{"compound": "N4NbTiV2", "space_group": "P3m1", "method": "PET-OMat-S (machine-learned potential)", "lowest optical phonon at the zone centre (negative if imaginary) [cm⁻¹]": 127.7}
{"compound": "B2NP", "space_group": "P3m1", "system": "biaxially strained by +1% in the (11-20) plane", "method": "PET-MAD-S 1.6 (machine-learned potential)", "lowest optical phonon at the zone centre (negative if imaginary) [cm⁻¹]": 302.4}
{"compound": "Pt2Si3", "space_group": "P63/mmc", "system": "+2.4% biaxial strain in the (0001) plane, other dimensions held", "method": "DFT-PBE", "lowest optical phonon at the zone centre (negative if imaginary) [cm⁻¹]": -33.22}
{"compound": "Cl12Cs4HfTi", "space_group": "R-3m", "method": "DFT-PBEsol", "lowest optical phonon at the zone centre (negative if imaginary) [cm⁻¹]": 32.14}
{"compound": "magnesium tin nitride", "space_group": "R3m", "system": "ε_[0001] = +3%, uniaxial", "method": "SevenNet-0+D3(BJ) (machine-learned potential)", "lowest optical phonon at the zone centre (negative if imaginary) [cm⁻¹]": 127.8}
{"compound": "rhombohedral moly disulfide", "system": "pressure: 2 GPa", "method": "MACE-MPA-0+D3(BJ) (machine-learned potential)", "lowest optical phonon at the zone centre (negative if imaginary) [cm⁻¹]": 300.7}
{"compound": "BiSbSeTe2", "space_group": "P21/m", "system": "+2.4% biaxial strain in the (010) plane, other dimensions held", "method": "SevenNet-0+D3(BJ) (machine-learned potential)", "lowest optical phonon at the zone centre (negative if imaginary) [cm⁻¹]": 29.99}
{"compound": "Sb2Se2Te", "space_group": "R-3m", "method": "PBE+D3(BJ)", "lowest optical phonon at the zone centre (negative if imaginary) [cm⁻¹]": 58.15}
{"compound": "ClHLi2O", "space_group": "Pnma", "method": "DFT-PBEsol", "lowest optical phonon at the zone centre (negative if imaginary) [cm⁻¹]": 66.79, "mean electronic relative permittivity": 2.309, "long-wavelength refractive index (mean over directions)": 1.520}
{"compound": "ClFNa6O8Se2", "space_group": "Fm-3m", "method": "DFT-PBEsol", "lowest optical phonon at the zone centre (negative if imaginary) [cm⁻¹]": 57.85}
{"compound": "AsInNi2", "space_group": "Pmn21", "method": "PET-OMat-S (machine-learned potential)", "lowest optical phonon at the zone centre (negative if imaginary) [cm⁻¹]": 85.11}
{"compound": "CaGeMgSe3", "space_group": "P-6", "method": "PET-OMat-S (machine-learned potential)", "lowest optical phonon at the zone centre (negative if imaginary) [cm⁻¹]": -129.2}
{"compound": "L10 AuCu", "system": "+1% (001) biaxial strain, out-of-plane dimension fixed", "method": "DFT (LDA)", "lowest optical phonon at the zone centre (negative if imaginary) [cm⁻¹]": 142.2}
{"compound": "Hf3S4Se4Ti", "space_group": "P3m1", "method": "PBE+D3(BJ)", "remark": "doubtful: the k-mesh, or the interpolation on it, may be too coarse", "lowest optical phonon at the zone centre (negative if imaginary) [cm⁻¹]": -64.75}
{"compound": "Ag5CuSn2", "space_group": "Pm", "method": "MACE-MPA-0 (machine-learned potential)", "lowest optical phonon at the zone centre (negative if imaginary) [cm⁻¹]": 54.80}
{"compound": "titanium orthosilicate", "space_group": "Cmmm", "method": "DFT-PBE", "remark": "doubtful", "lowest optical phonon at the zone centre (negative if imaginary) [cm⁻¹]": 25.88, "mean electronic relative permittivity": 5.748, "long-wavelength refractive index (mean over directions)": 2.398}
{"compound": "Zn3S2Te", "space_group": "P3m1", "method": "DFT (LDA)", "lowest optical phonon at the zone centre (negative if imaginary) [cm⁻¹]": 44.31}
{"compound": "indium(II) telluride", "space_group": "I4/mcm", "system": "+3% (001) biaxial strain, out-of-plane dimension fixed", "method": "DFT-PBEsol", "lowest optical phonon at the zone centre (negative if imaginary) [cm⁻¹]": -50.38}
{"compound": "zinc-blende GeSi", "system": "biaxially strained by +2.4% in the (110) plane", "method": "GFN1-xTB (tight binding)", "lowest optical phonon at the zone centre (negative if imaginary) [cm⁻¹]": 299.6}
{"compound": "Ni6GaSi2", "space_group": "P-62m", "method": "PET-OMat-S (machine-learned potential)", "lowest optical phonon at the zone centre (negative if imaginary) [cm⁻¹]": 123.7}
{"compound": "Ca2LaO6Ru", "space_group": "R-3", "method": "MACE-MPA-0 (machine-learned potential)", "remark": "not the ground state", "lowest optical phonon at the zone centre (negative if imaginary) [cm⁻¹]": 120.1}
{"compound": "Ni3Os", "space_group": "I4/mmm", "method": "SevenNet-l3i5 (machine-learned potential)", "lowest optical phonon at the zone centre (negative if imaginary) [cm⁻¹]": 181.5}
{"compound": "trilithium bismuthide", "space_group": "P63/mmc", "method": "DFT-PBEsol", "lowest optical phonon at the zone centre (negative if imaginary) [cm⁻¹]": 37.95}
{"compound": "Ir2RuSi6", "space_group": "I4/mmm", "method": "PET-OMat-S (machine-learned potential)", "lowest optical phonon at the zone centre (negative if imaginary) [cm⁻¹]": 88.93}